Computed values

Compound	System	Method	Remark	Fractional lattice constant change divided by dopant number density [Å3]	Computed strain-induced band-gap shift (dopant lattice strain only) [eV]
P_Se-substituted γ-InSe (R3m) at an P fraction of 2% on the Se site, 3.4×10²⁰ cm⁻³	bulk layered crystal, periodic array of neutral dopants, site beside 3 In (in its layer's lower half, along z), at the undoped r2SCAN+rVV10 lattice, site symmetry 3m	r2SCAN+rVV10	not checked against measurements; another form is close in energy, and other methods may prefer it	-4.53	-0.069